SiO2 (amorphous, dried, strained and exposed Si, free OH: 1.4/nm²), surface Si atom (bonded to 5 O; 2.0 Å below the adsorbate-free surface's top heavy atom) beside intact adsorbed BF3, adsorbed at an areal density of 0.69/nm²
functional: r2SCAN+rVV10
remark: one small patch, and a learned potential made the glass; the surface is metastable, as it has a lower form; at best metastable, as a reacted form is lower
shortest bond length Si-O: 1.64 Å
longest bond length Si-O: 1.98 Å